Calculated properties

Formula & Symmetry & Method & Result \\
\hline
Cs₂LiInCl₆ & R3̄m, rhombohedral & r²SCAN+rVV10 & single-crystal elastic constant C11 42.1 GPa; single-crystal elastic constant C12 14.2 GPa; single-crystal elastic constant C13 12.4 GPa; single-crystal elastic constant C33 49.3 GPa; single-crystal elastic constant C44 11.3 GPa; single-crystal elastic constant C14 0.3 GPa \\
ScHf4NbSi4 & P4/m & DFT (r2SCAN) & single-crystal elastic constant C11 299 GPa; single-crystal elastic constant C12 68.6 GPa; single-crystal elastic constant C13 95.0 GPa; single-crystal elastic constant C33 224 GPa; single-crystal elastic constant C44 121 GPa; single-crystal elastic constant C66 89.1 GPa \\
CsLiSO₃·2H₂O & Cm, monoclinic & DFT (r2SCAN) & single-crystal elastic constant C46 1.6 GPa \\
SrY₂Te₄ & Cmcm, orthorhombic & r²SCAN+rVV10 & single-crystal elastic constant C44 15.1 GPa; single-crystal elastic constant C55 20.6 GPa; single-crystal elastic constant C66 34.2 GPa \\
Sc₃Pd₄Si₄ & Immm, orthorhombic & DFT (r2SCAN) & single-crystal elastic constant C44 73.8 GPa; single-crystal elastic constant C55 74.3 GPa; single-crystal elastic constant C66 81.0 GPa \\
MnTeS2 & P2/m & r²SCAN+rVV10 & single-crystal elastic constant C11 99.9 GPa; single-crystal elastic constant C12 13.5 GPa; single-crystal elastic constant C13 16.0 GPa; single-crystal elastic constant C22 87.6 GPa; single-crystal elastic constant C23 5.6 GPa; single-crystal elastic constant C33 23.7 GPa \\
BaRh₂O₄ & Pmmn, orthorhombic & DFT (r2SCAN) & single-crystal elastic constant C11 226 GPa; single-crystal elastic constant C12 75.2 GPa; single-crystal elastic constant C13 101 GPa; single-crystal elastic constant C22 213 GPa; single-crystal elastic constant C23 80.4 GPa; single-crystal elastic constant C33 234 GPa \\
strontium phosphinate & C2/c, monoclinic & r²SCAN+rVV10 & single-crystal elastic constant C44 30.7 GPa; single-crystal elastic constant C55 8.3 GPa; single-crystal elastic constant C66 16.4 GPa; single-crystal elastic constant C15 1.4 GPa; single-crystal elastic constant C25 -5.0 GPa; single-crystal elastic constant C35 -0.4 GPa \\
Mg₃In₂Ga₂ & P1̄, triclinic & DFT (r2SCAN) & single-crystal elastic constant C45 -2.6 GPa; single-crystal elastic constant C46 -2.0 GPa; single-crystal elastic constant C56 0.1 GPa \\
Sc₃MgCo & P2₁/m, monoclinic & DFT (r2SCAN) & single-crystal elastic constant C11 106 GPa; single-crystal elastic constant C12 32.5 GPa; single-crystal elastic constant C13 23.5 GPa; single-crystal elastic constant C22 88.6 GPa; single-crystal elastic constant C23 34.2 GPa; single-crystal elastic constant C33 111 GPa \\
ordered ZnTe₀.₈S₀.₂ & Imm2, orthorhombic & r²SCAN+rVV10 & single-crystal elastic constant C44 36.5 GPa; single-crystal elastic constant C55 36.2 GPa; single-crystal elastic constant C66 17.3 GPa \\
TaNbO₅ & Pnma, orthorhombic & DFT (r2SCAN) & single-crystal elastic constant C44 57.8 GPa; single-crystal elastic constant C55 35.5 GPa; single-crystal elastic constant C66 31.1 GPa \\
La₄Pt₃Cu & Pmm2, orthorhombic & DFT (r2SCAN) & single-crystal elastic constant C44 28.3 GPa; single-crystal elastic constant C55 11.8 GPa; single-crystal elastic constant C66 23.4 GPa \\
U₂W₃Si₄ & P2₁/c, monoclinic & DFT (r2SCAN) & single-crystal elastic constant C11 277 GPa; single-crystal elastic constant C12 144 GPa; single-crystal elastic constant C13 105 GPa; single-crystal elastic constant C22 302 GPa; single-crystal elastic constant C23 99.1 GPa; single-crystal elastic constant C33 321 GPa \\
CoAu₅ & P4/mmm, tetragonal & DFT (r2SCAN) & single-crystal elastic constant C11 206 GPa; single-crystal elastic constant C12 119 GPa; single-crystal elastic constant C13 138 GPa; single-crystal elastic constant C33 167 GPa; single-crystal elastic constant C44 27.9 GPa; single-crystal elastic constant C66 12.5 GPa \\
BiOsSe & P2₁/c, monoclinic & DFT (r2SCAN) & single-crystal elastic constant C44 76.6 GPa; single-crystal elastic constant C55 74.2 GPa; single-crystal elastic constant C66 96.1 GPa; single-crystal elastic constant C15 14.0 GPa; single-crystal elastic constant C25 -17.9 GPa; single-crystal elastic constant C35 -3.6 GPa \\
Ti3V3Au2 & R32 & DFT (r2SCAN) & single-crystal elastic constant C11 261 GPa; single-crystal elastic constant C12 92.1 GPa; single-crystal elastic constant C13 86.9 GPa; single-crystal elastic constant C33 257 GPa; single-crystal elastic constant C44 89.1 GPa; single-crystal elastic constant C14 14.2 GPa \\
C₂₀H₂₀I₂N₈ & P1̄, triclinic & r²SCAN+rVV10 & single-crystal elastic constant C45 -13.7 GPa; single-crystal elastic constant C46 4.9 GPa; single-crystal elastic constant C56 -8.2 GPa \\
V₃Si₂O₈ & Pc, monoclinic & r²SCAN+U & single-crystal elastic constant C46 -14.6 GPa \\
Ca₂TiWO₆ & P2₁/c, monoclinic & r²SCAN+U & single-crystal elastic constant C46 -2.8 GPa \\
Cs2Li2TiO4 & P-1 & DFT (r2SCAN) & single-crystal elastic constant C44 23.5 GPa; single-crystal elastic constant C55 22.7 GPa; single-crystal elastic constant C66 18.9 GPa; single-crystal elastic constant C14 -3.9 GPa; single-crystal elastic constant C15 3.3 GPa; single-crystal elastic constant C16 1.1 GPa \\
C13H10ClNO3S & P-1 & r²SCAN+rVV10 & single-crystal elastic constant C45 -1.2 GPa; single-crystal elastic constant C46 -1.0 GPa; single-crystal elastic constant C56 -0.6 GPa \\
LaAg₂InF₈ & P2/m, monoclinic & DFT (r2SCAN) & single-crystal elastic constant C11 90.0 GPa; single-crystal elastic constant C12 61.8 GPa; single-crystal elastic constant C13 50.9 GPa; single-crystal elastic constant C22 150 GPa; single-crystal elastic constant C23 53.3 GPa; single-crystal elastic constant C33 113 GPa \\
VPtGe & P2₁/m, monoclinic & DFT (r2SCAN) & single-crystal elastic constant C46 9.7 GPa \\